AlGa₃In₂P₂As₄ [P1, No. 1] / SCAN+rVV10 / computed band gap: 1.0 eV